DFT results

Boltzmann equation in r²SCAN, with Co's mass set to 55.9 predicts that CoS₂Zn (space group P4̄m2) (temperature: 300, mass of: Co, mass: 55.9) (remark: without scattering by spins) has a lattice thermal conductivity along b at 300 K by the Boltzmann equation in r2SCAN, with one element's mass changed of 43.08 W/(m K) and a lattice thermal conductivity along c at 300 K by the Boltzmann equation in r2SCAN, with one element's mass changed of 38.62 W/(m K). Boltzmann equation in r²SCAN, with Y's mass set to 157.2 gives Al₂GdO₆Y (space group Pmn2₁) (temperature: 300, mass of: Y, mass: 157.2) (remark: without scattering by spins) a lattice thermal conductivity along b at 300 K by the Boltzmann equation in r2SCAN, with one element's mass changed of 8.46 W/(m K) and a lattice thermal conductivity along c at 300 K by the Boltzmann equation in r2SCAN, with one element's mass changed of 10.80 W/(m K). Boltzmann equation in r²SCAN+rVV10, with Hg's mass set to 54.9 gives HgMn₅Rb₂Te₈Tl₂ (space group P2₁2₁2) (temperature: 300, mass of: Hg, mass: 54.9) (remark: without scattering by spins) a lattice thermal conductivity along b at 300 K by the Boltzmann equation in r2SCAN, with one element's mass changed of 0.29 W/(m K) and a lattice thermal conductivity along c at 300 K by the Boltzmann equation in r2SCAN, with one element's mass changed of 0.16 W/(m K).